Calculated properties

At the DFT-r2SCAN level, orthorhombic PbGe2Te3 (space group Immm) shows a ΔEf of -0.13 eV per atom.
At the MACE-MPA-0 (machine-learned potential) level, trigonal ScInAs4N6 (space group P3m1) shows a ΔEf of 0.27 eV per atom.